At the hybrid DFT (HSE06) level, ZnRh2NiC (#123) shows an incompressibility of 235 GPa. At the hybrid DFT (HSE06) level, ordered In0.4Ga0.4Al0.2Sb (#119) shows a theoretical band gap of 0.73 eV.